Compound	Symmetry	Theory	Result
trigonal CeAs2O6F2	P-3m1	r2SCAN+rVV10	ab-plane hole mass 2.4 mₑ; c-axis hole effective mass 4.9 mₑ
trigonal CsYW2O8	P-3m1	r2SCAN meta-GGA	ab-plane hole mass 4.6 mₑ; c-axis hole effective mass 4.2 mₑ
monoclinic Pb(XeF2)3(PF6)2	C2/m	r2SCAN+rVV10	m_h* (∥ b) 2.2 mₑ; hole mass 3° off the bc-plane normal 2.8 mₑ; hole mass 3° off the c-axis 6.8 mₑ
rhombohedral Ba3SrBiO6	R-3	r2SCAN meta-GGA	ab-plane hole mass 5.1 mₑ; c-axis hole effective mass 5.6 mₑ
hexagonal La2HTe2F	P-6m2	r2SCAN meta-GGA	ab-plane hole mass 0.87 mₑ; c-axis hole effective mass 2.4 mₑ
rhombohedral K4ZnP2	R-3m	r2SCAN+rVV10	ab-plane hole mass 3.0 mₑ; c-axis hole effective mass 25 mₑ
LiSrAl3N4	P-1	r2SCAN meta-GGA	effective mass of holes at an angle of 20° to [01−1] 1.2 mₑ; hole mass 32° off the bc-plane normal 1.3 mₑ; effective mass of holes at an angle of 12° to [111] 1.5 mₑ
K3PaNb2O9	P-3m1	r2SCAN meta-GGA	ab-plane hole mass 2.1 mₑ; c-axis hole effective mass 2.1 mₑ